We ran mBJ on AgNaCdSiS<sub>4</sub> (#82) and found that its electron effective mass m* is 0.35 m0. When CaMg<sub>4</sub>Ge<sub>3</sub> (#123) is calculated with DFT-r2SCAN, the formation energy from the elements is -0.4 eV/atom.